Simulation summary

With HSE06 hybrid DFT, we obtain for Cs1 Cu2 Se6 Ti2 Tl1 (Pm) (remark: doubtful: it includes the strain energy of another functional's geometry) an energy of mixing ΔE_mix (reference states: TlCuTiSe₃ and CsCuTiSe₃, both in space group P21/m) of 6.702 meV atom⁻¹.